Simulation summary

Crystal & Symmetry & Theory & Remark & Highest zone-center phonon frequency [cm⁻¹] \\
\hline
TiP-type MoC & - & PBEsol & without LO-TO splitting & 713 \\
Be2CuInS4 & I-42m & r2SCAN+D4 & without LO-TO splitting & 554 \\